SrAcO2I (I4mm, #107), Te substitutional on I, site fraction 1/5
functional: MVS
calculated max. energy gap near E_F: 3.398 eV
calculated highest occupied to lowest unoccupied eigenvalue gap: 0.440 eV

TaMoS4 (Pc, #7)
functional: r2SCAN+SOC
remark: doubtful: it includes the strain energy of another functional's geometry
heat of formation: -1.10 eV/atom

ZrWMoS6, sheet
functional: DFT (PBEsol)
valence band maximum below the vacuum level: 6.14 eV

HfPdCuGa (F-43m, #216), (1 1 0) surface, 4.4 Å thick film
functional: DFT (PBEsol)
mean density of states in a window of roughly ±0.2 eV centred on E_F: 0.645 states/eV per atom